Calculated properties

Compound, Space group, Case, Method, Result
Sr2AuZn3, Fmmm, "Cd-on-Zn substitution (site 2 of 2), sublattice concentration 1/18", r2SCAN, a-axis length 8.558 angstrom; lattice constant b 9.067 angstrom; length of lattice vector c 15.63 angstrom; average distance from the dopant site to its 3 nearest neighbors 2.711 angstrom; volume change per atom 0.865 %
Y8As3Te4S, R-3m, "Cl substituting for Te (site 2 of 2), 12.5% Cl", r2SCAN, a-axis length 8.300 angstrom; length of lattice vector c 21.11 angstrom; average distance from the dopant site to its 6 nearest neighbors 3.131 angstrom; volume change per atom -1.032 %
β-molybdenum disilicide, -, "C-on-Si substitution, sublattice concentration 1/18", r2SCAN, a-axis length 4.572 angstrom; length of lattice vector c 6.514 angstrom; average distance from the dopant site to its 10 nearest neighbors 2.568 angstrom; volume change per atom -1.515 %
PdAu6Al, Fmmm, -, PBEsol, a-axis length 5.614 angstrom; lattice constant b 5.631 angstrom; length of lattice vector c 16.55 angstrom; density ρ 16.70 g cm⁻³; mean nearest-neighbour distance 2.797 angstrom; average distance between Al and its 12 nearest neighbours 2.799 angstrom
ZnN6, C2, -, PBEsol, a-axis length 11.04 angstrom; lattice constant b 5.579 angstrom; length of lattice vector c 7.108 angstrom
InGa3Al4Se8, P3m1, "Pb substituting for Ga (site 3 of 3), 1 in 9", r²SCAN+D3(BJ), a-axis length 3.804 angstrom; length of lattice vector c 32.70 angstrom; average distance from the dopant site to its 4 nearest neighbors 2.792 angstrom; volume change per atom 1.450 %
MgFeAlO4, Imma, -, r2SCAN, a-axis length 5.764 angstrom; lattice constant b 5.811 angstrom; length of lattice vector c 8.228 angstrom
Zr5In3, Cmmm, "Mg-on-In substitution (next to 4 In and 8 Zr), x_Mg = 16.7%", r2SCAN, a-axis length 8.953 angstrom; lattice constant b 8.869 angstrom; length of lattice vector c 4.476 angstrom; average distance from the dopant site to its 12 nearest neighbors 3.173 angstrom; volume change per atom -0.252 %
Cs4AuCuAs2, C2/m, -, r2SCAN, a-axis length 7.792 angstrom; lattice constant b 11.21 angstrom; length of lattice vector c 6.587 angstrom
Ti3Co4Al, P4/mmm, "Pb-on-Al substitution, sublattice concentration 1/4", r2SCAN, a-axis length 4.207 angstrom; length of lattice vector c 5.955 angstrom; average distance from the dopant site to its 8 nearest neighbors 2.675 angstrom; volume change per atom 2.441 %
LaIrAl6, P4/mmm, "Zn-on-Al substitution (9-fold site), sublattice concentration 1/24", r2SCAN, a-axis length 4.291 angstrom; length of lattice vector c 8.412 angstrom; average distance from the dopant site to its 9 nearest neighbors 2.808 angstrom; volume change per atom -0.125 %
SrRu2SiP, I4mm, "Co-on-Ru substitution, sublattice concentration 1/10", PBEsol, a-axis length 4.092 angstrom; length of lattice vector c 10.23 angstrom; average distance from the dopant site to its 4 nearest neighbors 2.289 angstrom; volume change per atom -0.886 %
BaPdSiGe2, Fmm2, -, r2SCAN, a-axis length 6.413 angstrom; lattice constant b 6.420 angstrom; length of lattice vector c 10.23 angstrom; density ρ 6.581 g cm⁻³; mean nearest-neighbour distance 2.706 angstrom; average distance between Si and its 5 nearest neighbours 2.643 angstrom
ZrPt3Al2, P63/mmc, "Zn-on-Al substitution, sublattice concentration 1/12", r2SCAN, a-axis length 4.280 angstrom; length of lattice vector c 12.21 angstrom; average distance from the dopant site to its 7 nearest neighbors 2.638 angstrom; volume change per atom -0.116 %
Pt4PdCu7, P-3m1, "Mn substituting for Cu (site 1 of 4), 14.3% Mn", r2SCAN, a-axis length 2.722 angstrom; length of lattice vector c 25.28 angstrom; average distance from the dopant site to its 12 nearest neighbors 2.705 angstrom; volume change per atom 1.873 %
CaFeSbO5, C2/c, "Cd substituting for Fe, 1 in 4", HSE06, a-axis length 6.795 angstrom; lattice constant b 9.303 angstrom; length of lattice vector c 7.427 angstrom; average distance from the dopant site to its 4 nearest neighbors 2.107 angstrom; volume change per atom 2.292 %
rhombohedral graphite (C), R-3m, "Ge substituting for C, 1 in 50", r²SCAN+rVV10, a-axis length 2.476 angstrom; length of lattice vector c 10.21 angstrom; average distance from the dopant site to its 3 nearest neighbors 1.794 angstrom
BaPt2Ga2, I4/mmm, "K-on-Ba substitution, sublattice concentration 1/5", r2SCAN, a-axis length 4.397 angstrom; length of lattice vector c 10.94 angstrom; average distance from the dopant site to its 16 nearest neighbors 3.457 angstrom; volume change per atom -1.092 %
ordered In0.125Ga0.375Al0.5As, Pm, -, r2SCAN, a-axis length 6.989 angstrom; lattice constant b 4.039 angstrom; length of lattice vector c 13.31 angstrom
SrZn2, P6/mmm, "Ga-on-Zn substitution, sublattice concentration 1/24", r2SCAN, a-axis length 4.486 angstrom; length of lattice vector c 4.316 angstrom; average distance from the dopant site to its 3 nearest neighbors 2.568 angstrom; volume change per atom 0.048 %
HfS3, P21/m, "In substituting for S (site 1 of 3), 8.33% In", r²SCAN+rVV10, a-axis length 4.956 angstrom; lattice constant b 3.569 angstrom; length of lattice vector c 10.58 angstrom; mean distance between the dopant and the closest atom 3.042 angstrom; volume change per atom 14.21 %
Mg3Au2Zn, P4/mmm, "Hg substituting for Au, 1 in 16", r2SCAN, a-axis length 3.334 angstrom; length of lattice vector c 9.487 angstrom; average distance from the dopant site to its 14 nearest neighbors 3.058 angstrom; volume change per atom 0.728 %
Sb2S2Se, R-3m, -, r²SCAN+D3(BJ), a-axis length 3.931 angstrom; length of lattice vector c 28.20 angstrom
GaAlNAs, P2221, "Sb-on-As substitution, sublattice concentration 1/8", r2SCAN, a-axis length 5.051 angstrom; lattice constant b 5.087 angstrom; length of lattice vector c 5.086 angstrom; average distance from the dopant site to its 4 nearest neighbors 2.511 angstrom; volume change per atom 1.760 %
Ce3FeAlS7, P63, -, PBEsol, a-axis length 9.612 angstrom; length of lattice vector c 6.001 angstrom
TiAl3, I4/mmm, "Sc substituting for Al (site 2 of 5), 8.33% Sc", r2SCAN, a-axis length 3.897 angstrom; length of lattice vector c 34.13 angstrom; average distance from the dopant site to its 12 nearest neighbors 2.910 angstrom; volume change per atom 3.870 %
Ta2GaC MAX phase, P63/mmc, "Zn-on-Ta substitution, sublattice concentration 1/16", PBEsol, a-axis length 3.089 angstrom; length of lattice vector c 13.54 angstrom; average distance from the dopant site to its 3 nearest neighbors 2.248 angstrom; volume change per atom -0.133 %
ordered LiSn0.5Ge0.5S2, Cm, "Si-on-Ge substitution, sublattice concentration 1/4", r2SCAN, a-axis length 8.319 angstrom; lattice constant b 9.166 angstrom; length of lattice vector c 5.940 angstrom; average distance from the dopant site to its 4 nearest neighbors 2.136 angstrom; volume change per atom -0.764 %
VW2GeSi5, I4mm, -, r2SCAN, a-axis length 3.200 angstrom; length of lattice vector c 23.59 angstrom; density ρ 8.683 g cm⁻³; mean nearest-neighbour distance 2.577 angstrom; separation of the closest pair of atoms 2.534 angstrom
Sr4BiTe2Br, I4/mmm, -, r2SCAN, a-axis length 6.671 angstrom; length of lattice vector c 13.49 angstrom
BaPt3, R-3m, "Sr substituting for Ba, 1 in 8", r2SCAN, a-axis length 4.571 angstrom; length of lattice vector c 16.20 angstrom; average distance from the dopant site to its 2 nearest neighbors 2.889 angstrom; volume change per atom -0.762 %
Ag5Cu4, I4mm, -, r2SCAN, a-axis length 2.835 angstrom; length of lattice vector c 32.94 angstrom